* rhombohedral BiTl$_{4}$Na$_{4}$Cs$_{4}$Sb$_{3}$ [No. 160]: PBEsol+D3(BJ) (remark: doubtful: it includes the strain energy of another functional's geometry) ΔE$_{f}$ -0.3 eV/atom
* tetragonal Cd$_{2}$SeTe [No. 122]: PBEsol average electron effective mass 0.05 m_e
* PtCuAl [P-3m1], neutral Cu vacancy (site 2 of 2), 36-atom cell: r2SCAN average outward breathing displacement of the defect's nearest neighbours -0.037 Å, greatest distance moved by any host atom 0.163 Å
* orthorhombic Ni$_{3}$K$_{2}$S$_{4}$ [No. 70], (010) surface plane, d$_{slab}$ = 5.0 Å: HSE06 computed band gap 1.3 eV
* tetragonal Zn$_{4}$O$_{3}$S [No. 121], $\mathrm{Cl_{S}}$, substituted fraction x = 1/4: LAK computed largest energy gap near the Fermi level 1.482 eV, computed energy gap between occupied and unoccupied states 0.000 eV
* trigonal TaHfN$_{2}$ [No. 164], (10$\bar{1}$0) surface plane, d$_{slab}$ = 5.2 Å: PET-MAD-S 1.6 (machine-learned potential) surface energy 1.8 J m-2
* SrPdF6 [R-3], neutral Pd vacancy, 32-atom cell: HSE06 computed energy gap between occupied and unoccupied states 3.294 eV, cell spin magnetic moment 4 μ_B, largest on-site spin moment 0.660 μ_B
* monoclinic GaInTi$_{4}$ [No. 12], (100) surface plane, d$_{slab}$ = 13.5 Å: LDA work function φ 3.4 eV
* trigonal VMnTlCl$_{6}$ [No. 149], (11$\bar{2}$0) surface plane, d$_{slab}$ = 6.3 Å: PBEsol conduction band minimum below the vacuum level 5.0 eV
* GdTe2 [P4/nmm], (100) surface, 11.0 Å film: r2SCAN work function φ 5.2 eV
* tetragonal RuMnYC$_{2}$ [No. 119]: HSE06 average DOS within approximately ±0.4 eV of the Fermi level 0.383 states/eV per atom, spin polarization near E$_{F}$ -30.05 %, largest on-site spin moment 2.385 μ_B
* tetragonal Rh$_{5}$Zr$_{4}$Mg [No. 123]: r2SCAN+rVV10 ΔE$_{f}$ -0.8 eV/atom